Calculated properties

Formula; Space group; Functional; Result
MgPtZn₂; Pnma; DFT-r2SCAN; "plasma energy 4.89 eV; rms Fermi velocity ⟨v_F²⟩^(1/2) 6.44 ×10⁵ m/s; figure of merit ρ_0λ 14.2 ×10⁻¹⁶ Ω m²; ω_p,min 4.66 eV; highest plasma frequency ω_p in any direction 5.20 eV; ρλ product along the best axis 12.6 ×10⁻¹⁶ Ω m²"
Ca₂CuN₂Ni; Pmmm; DFT-r2SCAN; "width of the photon-energy range with hyperbolic dispersion 1.42 eV; interband ε_2 averaged over 800–2500 nm 3.1"
RhZnZr; P6̄2m; DFT-r2SCAN; "real part of the dielectric function at 633 nm 4.3; imaginary part of the dielectric constant at a wavelength of 633 nm 17"
AgBaBiTe₃; P2₁/m; r2SCAN+rVV10 shifted to the HSE06 gap; "long-wavelength refractive index 3.31; high-frequency dielectric constant 11.0; 589 nm refractive index 4.33; long-wavelength birefringence 0.172; birefringence (λ = 589 nm) 0.547; direct-transition absorption onset at α = 1 × 10⁴ cm⁻¹ 1.91 eV"
C₇H₄Ag₂O₆S; C2/c; r2SCAN+rVV10 shifted to the HSE06 gap; "refractive index n_b at 589 nm 1.84; refractive index (589 nm, nearly ⊥ ab plane) 1.90; n(589 nm) at 6° from the a axis 2.06"
LaPd₂ScZn₂; P3̄m1; DFT-r2SCAN; D(E_F) 0.77 per eV per atom
MnRhTaTi; P4mm; DFT-r2SCAN; interband ε_2 averaged over 800–2500 nm 35
V5Fe4Ru; P4/mmm; DFT-r2SCAN; "interband part of Im ε(ω) at a photon energy of 0.5 eV 74; interband part of Im ε(ω) at a photon energy of 0.75 eV 35; interband part of Im ε(ω) at a photon energy of 1 eV 27; interband part of Im ε(ω) at a photon energy of 1.25 eV 27; interband part of Im ε(ω) at a photon energy of 1.5 eV 25; interband part of Im ε(ω) at a photon energy of 2 eV 20"